Calculated properties

r2SCAN+rVV10 run on BiSeBr [Pnma, #62] finished: band-gap shift per unit pressure = -77.2 meV/GPa, theoretical band gap volume deformation potential = 1.61 eV, theoretical derivative of the smallest direct gap with respect to ln V = -0.14 eV, K = 20.8 GPa
r2SCAN+rVV10 run on C8H4MnO4 [P2/c, #13] finished: band-gap shift per unit pressure = -107 meV/GPa, theoretical band gap volume deformation potential = 2.01 eV, theoretical derivative of the smallest direct gap with respect to ln V = 1.94 eV, logarithmic derivative of the magnetic moment with respect to volume = 0.02, K = 18.8 GPa
r2SCAN+rVV10 run on C10H12O3N2 [P1, #1] finished: band-gap shift per unit pressure = -56.7 meV/GPa, theoretical band gap volume deformation potential = 0.62 eV, theoretical derivative of the smallest direct gap with respect to ln V = 0.86 eV, K = 10.9 GPa
r2SCAN+U run on ZnGa2VO6 [C2/c, #15] finished: band-gap shift per unit pressure = 7.8 meV/GPa, theoretical band gap volume deformation potential = -0.97 eV, theoretical derivative of the smallest direct gap with respect to ln V = -0.94 eV, logarithmic derivative of the magnetic moment with respect to volume = 0.05, K = 125 GPa
r2SCAN run on La2AlCrS6 [P2_1/c, #14] finished: band-gap shift per unit pressure = 26.3 meV/GPa, theoretical band gap volume deformation potential = -2.25 eV, theoretical derivative of the smallest direct gap with respect to ln V = -2.25 eV, logarithmic derivative of the magnetic moment with respect to volume = 0.33, K = 85.5 GPa
r2SCAN+rVV10 run on C7H10N2O5 [P2_1, #4] finished: band-gap shift per unit pressure = -73.9 meV/GPa, theoretical band gap volume deformation potential = 1.43 eV, theoretical derivative of the smallest direct gap with respect to ln V = 0.95 eV, K = 19.4 GPa
r2SCAN run on BaAgScF6 [P-31c, #163] finished: band-gap shift per unit pressure = -8.6 meV/GPa, theoretical band gap volume deformation potential = 0.40 eV, theoretical derivative of the smallest direct gap with respect to ln V = 0.40 eV, K = 47.1 GPa
r2SCAN run on BaB2C2 [I4/mcm] finished: band-gap shift per unit pressure = -14.8 meV/GPa, theoretical band gap volume deformation potential = 1.70 eV, theoretical derivative of the smallest direct gap with respect to ln V = 0.17 eV, K = 115 GPa
r2SCAN run on YCrSe3 [Pnma, #62] finished: band-gap shift per unit pressure = -46.3 meV/GPa, theoretical band gap volume deformation potential = 2.98 eV, theoretical derivative of the smallest direct gap with respect to ln V = 2.98 eV, logarithmic derivative of the magnetic moment with respect to volume = 0.39, K = 64.3 GPa
r2SCAN+U+rVV10 run on MnSeO4·5H2O [P-1, #2] finished: band-gap shift per unit pressure = -72.6 meV/GPa, theoretical band gap volume deformation potential = 2.47 eV, theoretical derivative of the smallest direct gap with respect to ln V = 2.46 eV, logarithmic derivative of the magnetic moment with respect to volume = 0.00, K = 34.0 GPa
r2SCAN run on LaCuO3 [Pm-3m, #221] finished: band-gap shift per unit pressure = 4.0 meV/GPa, theoretical band gap volume deformation potential = -0.78 eV, theoretical derivative of the smallest direct gap with respect to ln V = -0.68 eV, logarithmic derivative of the magnetic moment with respect to volume = 0.16, K = 194 GPa
r2SCAN+rVV10 run on C8H10CoN4O6S2 [P-1, #2] finished: band-gap shift per unit pressure = -5.9 meV/GPa, theoretical band gap volume deformation potential = 0.17 eV, theoretical derivative of the smallest direct gap with respect to ln V = 0.07 eV, logarithmic derivative of the magnetic moment with respect to volume = -0.02, K = 29.4 GPa